Computed values

According to r²SCAN+U, triclinic FeVO4 (space group P-1) has an elastic stiffness C44 of 49.7 GPa, an elastic stiffness C55 of 34.7 GPa, an elastic stiffness C66 of 41.1 GPa, an elastic stiffness C14 of 4.6 GPa, an elastic stiffness C15 of 9.7 GPa and an elastic stiffness C16 of 9.7 GPa.

At the r²SCAN+rVV10 shifted to the HSE06 gap level, K2NaPmBr6 (space group P21/c) shows a RI (long-wavelength limit) of 1.75, an ion-clamped dielectric constant of 3.07, a n(589 nm) of 1.79, a long-wavelength birefringence of 0.007, an optical anisotropy Δn (589 nm) of 0.007 and a constringence of 31.

At the r²SCAN+rVV10 level, NbVSe4 (space group P-6m2) shows a shortest V–Se distance of 2.51 Å and a shortest Nb–Se distance of 2.59 Å.

At the r²SCAN+rVV10 shifted to the HSE06 gap level, rock-salt CsCl shows a lowest photon energy with direct absorption coefficient α_dir ≥ 10 μm⁻¹ of 6.72 eV, an optical absorption coefficient for vertical transitions at a wavelength of 589 nm of 0.00 per μm and a limiting efficiency of a 0.5-micrometre-thick solar cell based on the direct absorption spectrum of 0.0 %.